Calculated properties

At the HSE06 level, the (Al_Hf–Ti_Hf) defect complex in HfZrO₄ (space group Pc) (polar orthorhombic phase, Hf and Zr in alternate (001) planes, charge 0, spin 1/2, about C1 symmetry, nucleus: Al with 6 O at 1.87 to 2.02 Å, part of the defect, 1.87 Å from the atom with the most spin) (remark: a lower, rearranged state exists; the isotropic part lacks core polarization) shows an isotropic component of the aluminum-27 hyperfine interaction of -31.0 MHz and a ²⁷Al anisotropic hyperfine constant b (A∥ = a + 2b) of 1.23 MHz. At the r²SCAN level, a Zn atom (bonded to 4 O; 2.85 Å from the defect) at an O vacancy holding one H (charge -1; as H on metal; the missing O was bonded to 1 In and 3 Zn; nearest metals Zn at 1.7 Å, In at 1.8 Å, Zn at 2.2 Å, Zn at 2.5 Å and Zn at 3.5 Å) in amorphous In-Ga-Zn oxide (In:Ga:Zn = 1:1:2) (remark: such values missed their lab check; a learned potential made the glass; it may ionize in a larger cell; metals trap two of the electrons, and in HSE06 such forms are almost never as stable as charge +1) shows a C_Q(⁶⁷Zn) of 26.3 MHz and an EFG asymmetry parameter η of 0.72.